Task: estimate the r2SCAN+rVV10 result for Mg3TeSe2 (space group Cmc21, No. 36).
Answer: bulk modulus K 46 GPa

Q: What does r2SCAN+rVV10 give for M'-thulium tantalate?
A: The bulk modulus K is 170 GPa.

Task: estimate the r2SCAN+rVV10 result for (C6H13N2)(H2AsO4)·H2O (space group P-1, No. 2).
Answer: bulk modulus K 18 GPa

Q: What does r2SCAN meta-GGA give for Ir2OsZr5 (space group Amm2, No. 38)?
A: The bulk modulus K is 167 GPa.

Task: estimate the r2SCAN meta-GGA result for Gd2Si4CN6 (space group P21/c, No. 14).
Answer: bulk modulus K 176 GPa

Q: What does r2SCAN meta-GGA give for ThGe2 (space group Cmmm)?
A: The bulk modulus K is 95 GPa.

Task: estimate the r2SCAN meta-GGA result for In7Rh5 (space group I4mm, No. 107).
Answer: bulk modulus K 121 GPa

Q: What does r2SCAN meta-GGA give for AlGa2N3 (space group Imm2, No. 44)?
A: The bulk modulus K is 201 GPa.

Task: estimate the DFT (PBEsol) result for Hf5BN4 (space group I4/m, No. 87).
Answer: bulk modulus K 259 GPa

Q: What does r2SCAN+rVV10 give for Gd3YO6 (space group R-3)?
A: The bulk modulus K is 146 GPa.

Task: estimate the r2SCAN+rVV10 result for titanium tritelluride (TiTe3) (space group P21/m, No. 11).
Answer: bulk modulus K 36 GPa

Task: estimate the r2SCAN+rVV10 result for BiSbS3 (space group Pnma, No. 62).
Answer: bulk modulus K 34 GPa

Q: What does r2SCAN+rVV10 give for Hf3ScSi4 (space group Pmm2, No. 25)?
A: The bulk modulus K is 149 GPa.

Task: estimate the r2SCAN+rVV10 result for CoCaOSe (space group P63mc, No. 186).
Answer: bulk modulus K 73 GPa

Q: What does r2SCAN meta-GGA give for La2CuAl7 (space group P4mm)?
A: The bulk modulus K is 79 GPa.

Q: What does r2SCAN meta-GGA give for ZrYO3 (space group C2, No. 5)?
A: The bulk modulus K is 168 GPa.

Task: estimate the r2SCAN meta-GGA result for pyrochlore Mn2Ho2O7.
Answer: bulk modulus K 219 GPa

Q: What does r2SCAN meta-GGA give for Ba4NaSb3O12 (space group Im-3m, No. 229)?
A: The bulk modulus K is 120 GPa.

Q: What does r2SCAN meta-GGA give for Zr8Nb7MoC16 (space group P-1)?
A: The bulk modulus K is 272 GPa.

Task: estimate the r2SCAN meta-GGA result for epsilon1-copper germanide.
Answer: bulk modulus K 144 GPa

Q: What does r2SCAN+rVV10 give for Aurivillius-phase strontium bismuth tantalate (space group Cmc21, No. 36)?
A: The bulk modulus K is 84 GPa.

Q: What does r2SCAN+D4 give for Sb8Se3 (space group R-3m, No. 166)?
A: The bulk modulus K is 35 GPa.

Task: estimate the r2SCAN+U result for Cs2Mo3O10 (space group C2/c).
Answer: bulk modulus K 21 GPa

Task: estimate the r2SCAN meta-GGA result for Zr2Te (space group C2/m, No. 12).
Answer: bulk modulus K 70 GPa